compound; space group; system; functional; valence band maximum below the vacuum level [eV]
Lu2O7Si2; P21/c; (010) face, 15.9 Å film; r2SCAN+rVV10; 7.05
Rb2LiIrH6; P-3m1; (11-20) surface, 11.8 Å film; revTPSS; 3.97